r2SCAN predicts that Cu3P4S3Br3 (Pnma) has a formation enthalpy of -0.3 eV atom⁻¹.